First-principles data

We ran r2SCAN meta-GGA on layered perovskite Ta<sub>2</sub>SrK<sub>2</sub>O<sub>7</sub> and found that its K<sub>0</sub> is 111 GPa.

When Rb2Na3IO6 (C2/m) is calculated with r2SCAN+rVV10, the K<sub>0</sub> is 59 GPa.